When a single gas-phase pair of neutral He and Tl atoms (lowest electronic state found, head-on collision, by centre-of-mass energy) is calculated with scalar-relativistic Hartree-Fock (remark: not checked against measurements), the closest-approach distance at 300 eV is 0.4907 Å, the closest-approach distance at 1000 eV is 0.3107 Å and the closest-approach distance at 3000 eV is 0.1883 Å. We ran HSE06 on r2SCAN geometries on an O atom (bonded to 2 In and 2 Zn; 2.97 Å from the defect) at an O vacancy holding one H (charge +1; as H on metal; the missing O was bonded to 3 In and 1 Zn; nearest metals Zn at 2.0 Å, In at 2.0 Å, In at 2.7 Å, In at 3.1 Å and Ga at 3.3 Å) in a-InGaZnO<sub>4</sub> model prepared by cooling at 3 K/ps (remark: such values missed their lab check; a learned potential made the glass; the sign means little, as η is near 1) and found that its ¹⁷O quadrupole coupling constant (C_Q) is -2.44 MHz. We ran one-shot HSE06 on r2SCAN+rVV10 orbitals and geometries on a free-standing (111) film of 5 cation layers cut from polar orthorhombic (Pca21) HfO2 (polar axis c, 1×2 cell, with 3 × (F⁻ added on the positive face and O replaced by F on the negative face) per 90 Å² cell) (remark: not checked against measurements; includes the effect of the field from its faces' net charge) and found that its area-normalized excess energy ΔE/2A (average of both faces, relative to the crystal and free HF and H<sub>2</sub>O at 0 K) is 0.666 J m⁻², its excess energy over the bulk monoclinic (P21/c) polymorph and free HF and H<sub>2</sub>O molecules at 0 K is 258.5 meV per cation and its energy change ΔE on adding charges to the faces of the bare film by uptake of HF and loss of H<sub>2</sub>O (per pair, negative when favoured) is -2.582 eV. We ran ωB97M-V//ωB97X-D3(BJ) on gaseous ZrCp2⁻ (quartet, anion of: bis(cyclopentadienyl)zirconium) and found that its doublet–quartet electronic energy gap (E<sub>D</sub> − E<sub>Q</sub>) is 0.31 eV. We ran ωB97M-V//ωB97X-D3(BJ) on gaseous SiMe3I (name: iodotrimethylsilane) (remark: the ion is at best metastable) and found that its I 5p weight in the excess-electron MO of the fragmented anion is 68 %, its Si 3p weight in the excess-electron MO of the fragmented anion is 22 %, its C 2p weight in the excess-electron MO of the fragmented anion is 4 % and its rms radius of the added electron's orbital after fragmentation of the anion is 2.7 Å. When a surface Al atom (bonded to 5 O; 2.4 Å below the adsorbate-free surface's top heavy atom) beside reacted AlMe3 (split into C2H6Al (on Al and O) and CH3 (on Al)) on clean amorphous Al<sub>2</sub>O<sub>3</sub> surface (coverage 0.90 per nm²) is calculated with r2SCAN on r2SCAN+rVV10 geometries (remark: one small patch, and a learned potential made the glass; other products may be lower), the ground-state Bader charge of Al is 2.51 e and the Al Bader charge (core-hole state, incl. hole charge) is 2.97 e. When a single gas-phase pair of neutral Ta and Bi atoms (lowest electronic state found, positive if the Bi end is positive) is calculated with scalar-relativistic r2SCAN, the dipole moment at a separation of 0.45 Å is 0.48 D, the dipole moment at a separation of 0.5 Å is -2.97 D, the dipole moment at a separation of 0.6 Å is -5.94 D, the dipole moment at a separation of 0.7 Å is -5.28 D, the dipole moment at a separation of 0.8 Å is -4.64 D and the dipole moment at a separation of 0.9 Å is -4.49 D. We ran transition-state theory on r2SCAN+rVV10 on MoCl5 adsorbed on a full inhibitor layer of acetic acid (bound by AcOH + OH* → C2H3O2* + H2O; 3.9 per nm²), less one molecule per cell, on OH-terminated amorphous Ta<sub>2</sub>O<sub>5</sub> (4.7 OH nm⁻²) (1.27 nm² cell, gas at 10 Pa) (remark: not checked against measurements; one patch of a glass that a learned potential made; the slab has a lower form; with estimated vibrations) and found that its log10 of the equilibrium fractional coverage by the intact molecule at 400 °C, ignoring reactions is -0.4. When wurtzite Ga<sub>0.75</sub>Sc<sub>0.25</sub>N containing 16.7 at.% lutetium relative to total cations (stress-free, one quasi-random Ga28Sc12Lu8N48 cell, single domain) is calculated with r²SCAN (remark: the same calculation in r2SCAN+rVV10 missed its lab check), the piezoelectric strain coefficient d<sub>33</sub> is 22.2 pm/V, the piezoelectric strain coefficient d<sub>31</sub> is -8.3 pm/V, the piezoelectric strain coefficient d<sub>15</sub> is -2.9 pm/V and the effective d33,f of a film clamped by its substrate, along c is 11.46 pm/V. When dissociation of adsorbed CH<sub>3</sub>CH(CH<sub>3</sub>)CH<sub>3</sub> into adsorbed CH<sub>3</sub>CH(CH<sub>2</sub>)CH<sub>3</sub> and an adsorbed H atom on Al-terminated γ-TiAl(110) is calculated with harmonic transition-state theory on rev-vdW-DF2 (remark: this method missed its lab check on barriers; a lower minimum than the products' lies just after the saddle), the log10 of the reverse rate constant in s⁻¹ at 300 °C, per site at unit coverages is 1.7. When an O atom (bonded to 3 In; 2.66 Å from the defect) at an O vacancy (charge 0; the missing O was bonded to 2 In and 1 Ga; nearest metals Ga at 1.6 Å, In at 2.0 Å, In at 2.6 Å, In at 2.9 Å and In at 3.7 Å) in amorphous In-Ga oxide (In:Ga = 3:1) is calculated with r²SCAN (remark: not checked against measurements; a learned potential made the glass; with the core hole its sign may differ), the initial-state O 1s core-level binding energy shift relative to the O average in the defect-free film is 0.10 eV and the initial-state O 1s core-level binding energy shift relative to the same atom in the defect-free structure is 0.12 eV. When the 48 Zn atoms in amorphous In-Zn oxide (In:Zn = 1:2) (defect-free, quenched sample 1) is calculated with HSE06 on r2SCAN geometries (remark: such values missed their lab check; a learned potential made the glass), the mean absolute C_Q(⁶⁷Zn) (all sites) is 20.5 MHz, the mean absolute ⁶⁷Zn C_Q of the 39 ZnO4 sites is 20.2 MHz and the mean absolute ⁶⁷Zn C_Q of the 8 ZnO5 sites is 17.0 MHz.